## Fe<sub>3</sub>Pt (space group P2/m)
PET-OMat-S (machine-learned potential) results
frequency of the lowest Γ-point optical mode (negative values denote imaginary frequencies): 86.71 cm-1

## Si2H2Cl4 (space group P21/c), at 1 GPa
rVV10 results
frequency of the lowest Γ-point optical mode (negative values denote imaginary frequencies): 43.76 cm-1

## InKSe<sub>2</sub> (space group R-3m)
SevenNet-l3i5 (machine-learned potential) results
frequency of the lowest Γ-point optical mode (negative values denote imaginary frequencies): 77.21 cm-1

## BeCd<sub>5</sub>S<sub>5</sub>Se (space group Cm)
PET-OMat-S+D3(BJ) (machine-learned potential) results
frequency of the lowest Γ-point optical mode (negative values denote imaginary frequencies): 37.01 cm-1

## C<sub>2</sub>H<sub>12</sub>F<sub>6</sub>N<sub>6</sub>Ti (space group C2/m), P = 8 GPa
r²SCAN+D3(BJ) results
frequency of the lowest Γ-point optical mode (negative values denote imaginary frequencies): 62.34 cm-1

## GaSSeTl (space group P6<sub>3</sub>mc)
MACE-MPA-0+D3(BJ) (machine-learned potential) results
frequency of the lowest Γ-point optical mode (negative values denote imaginary frequencies): 13.59 cm-1

## Cu<sub>3</sub>MnPt<sub>4</sub> (space group Pmmm)
MACE-MPA-0 (machine-learned potential) results
frequency of the lowest Γ-point optical mode (negative values denote imaginary frequencies): 79.93 cm-1

## Sc4SnSbTe2 (space group P2/m)
MACE-MPA-0 (machine-learned potential) results
frequency of the lowest Γ-point optical mode (negative values denote imaginary frequencies): 59.02 cm-1